NaCl-type indium phosphide
functional: GGA-PBE
density of states N(E) averaged over approximately E_F ± 0.2 eV: 0.521 states/eV per atom
avg. Fermi velocity v_F: 7.268 10⁵ m/s

ordered CdS0.75Se0.25 [P3m1, #156], -0.5% biaxial strain in the (0001) plane
functional: GGA-PBE
CBM effective mass: 0.10 m0

Au2CoSn [P-6m2, #187]
functional: PET-OMat-S (machine-learned potential)
remark: not the ground state; doubtful: it relaxed to a cell whose proportions differ from the given one's by over 8%
second-order elastic constant C44: 36.69 GPa
Poisson's ratio from the Hill-averaged bulk and shear moduli: 0.428

L12 LaPd3, -1% biaxial strain in the (001) plane
functional: GGA-PBEsol
lowest optical phonon frequency at Γ (imaginary shown as negative): 101.6 cm⁻¹